Computed values

HSE06+SOC predicts that holes in CaV2O2F8 in C2/m, #12 has a 600 K Seebeck coefficient when doped to 1e+18 carriers per cubic centimeter of 817 uV/K, a 600 K Seebeck coefficient when doped to 1e+19 carriers per cubic centimeter of 619 uV/K, a 600 K Seebeck coefficient when doped to 1e+20 carriers per cubic centimeter of 421 uV/K and a 600 K Seebeck coefficient when doped to 1e+21 carriers per cubic centimeter of 224 uV/K.